First-principles data

At the PBEsol level, the (100) facet of CaBe2Ge2-type ThNi<sub>2</sub>P<sub>2</sub> (film thickness 4.1 Å) shows a density of states within about 0.2 eV of the Fermi level of 0.467 states/eV per atom.

At the SevenNet-0 (machine-learned potential) level, Ag2CuSn in Pmn21 shows a shear modulus (Hill average) of 11.98 GPa and a Young's modulus (Hill average) of 34.36 GPa.

According to PBE, the (111) facet of fcc cadmium (film thickness 7.6 Å) (remark: doubtful: it includes the strain energy of another functional's geometry) has a surface energy of 0.23 J/m². In experiments on Cd (phase not stated), the mean surface energy is 0.67 J/m² (573 K).

According to LDA, a two-dimensional crystal of gallium(II) sulfide (GaS) in P-6m2, No. 187 (1-layer) has an electron affinity of 3.96 eV.

At the PBE+D3 level, the (10-10) surface of InAlS3 in R-3 (5.5 Å film) shows a calculated band gap of 1.72 eV.

At the MACE-MPA-0+D3(BJ) (machine-learned potential) level, YLu<sub>3</sub>O<sub>6</sub> in R3, No. 146 shows a bulk modulus of 157 GPa.

At the PBEsol level, V<sub>P</sub><sup>×</sup> in CaCuP in P6<sub>3</sub>/mmc, No. 194 (24-atom supercell) shows a mean outward shift of the defect site's first shell of neighbours of 0.116 Å and a largest shift of a host atom of 0.116 Å.

According to LDA, a two-dimensional crystal of TaMo<sub>3</sub>Se<sub>8</sub> in Cm, No. 8 (2-layer slab) has a density of states within about 0.2 eV of the Fermi level of 0.397 states/eV per atom.

At the LDA level, Ga<sub>Se</sub><sup>×</sup> in Ga<sub>4</sub>SeS<sub>3</sub> in P3m1, No. 156 ((0001) biaxial strain ε = -0.8%, 32-atom cell, relative to the pure elements) (remark: doubtful: it includes the strain energy of another functional's geometry) shows a formation energy of 3.05 eV.

According to LDA, the (010) facet of InGaAlAs<sub>3</sub> in Imm2, No. 44 (film thickness 4.1 Å) has an electron affinity of 3.97 eV.

At the PET-OMat-S+D3(BJ) (machine-learned potential) level, a two-dimensional crystal of NaLiNb<sub>2</sub>Br<sub>12</sub> in Pc, No. 7 (2-layer slab) shows a cleavage energy of 0.25 J/m².

According to optB88-vdW, a 2D form of aluminum chloride AlCl₃ in C2/m, No. 12 (number of layers: 1) (remark: doubtful) has a hole mass (harmonic mean over directions) of 1.965 m_e.